Computed values

DFT (r2SCAN) run on GaSbTi6 in Pm-3 finished: largest atomic magnetic moment = 0.67 μ_B, volume magnetization μ_0M = 0.00 T, magnitude of the spin polarization at the Fermi level = 0.00 %, FM stabilisation energy against the most favourable competing order = -7 meV per magnetic atom
DFT (PBEsol) run on B4CrY in Pbam finished: largest atomic magnetic moment = 0.73 μ_B, volume magnetization μ_0M = 0.00 T, FM stabilisation energy against the most favourable competing order = -20 meV per magnetic atom
r2SCAN+U run on BaCrO7P2 in P-1 finished: largest atomic magnetic moment = 3.13 μ_B, volume magnetization μ_0M = 0.00 T, FM stabilisation energy against the most favourable competing order = -1 meV per magnetic atom
r2SCAN+rVV10 run on TlO(CH4N2)(CH4PO3N2)(CH5PO3N2)2(OH)2 in P1 (remark: the magnetic order is undecided) finished: largest atomic magnetic moment = 0.80 μ_B, volume magnetization μ_0M = 0.05 T, FM stabilisation energy against the most favourable competing order = 1 meV per magnetic atom
DFT (r2SCAN) run on AlZn2Zr2 in Fdd2 (remark: the magnetic order is undecided) finished: largest atomic magnetic moment = 0.19 μ_B, volume magnetization μ_0M = 0.10 T, magnitude of the spin polarization at the Fermi level = 13 %, FM stabilisation energy against the most favourable competing order = 3 meV per magnetic atom
DFT (r2SCAN) run on Be8IrS16Zn7 in P1 (remark: the magnetic order is undecided) finished: largest atomic magnetic moment = 1.31 μ_B, volume magnetization μ_0M = 0.06 T, FM stabilisation energy against the most favourable competing order = -4 meV per magnetic atom
DFT (r2SCAN) run on CdCoZr in Cmcm finished: largest atomic magnetic moment = 1.17 μ_B, volume magnetization μ_0M = 0.00 T, magnitude of the spin polarization at the Fermi level = 0.00 %, FM stabilisation energy against the most favourable competing order = -6 meV per magnetic atom
DFT (r2SCAN) run on Al3B2Fe5 in P4/mbm finished: largest atomic magnetic moment = 1.86 μ_B, volume magnetization μ_0M = 0.00 T, magnitude of the spin polarization at the Fermi level = 0.00 %